compound; space group; theory; net moment [μB/atom]
Hf3KSb2; P4/mmm; r2SCAN+rVV10; 0.0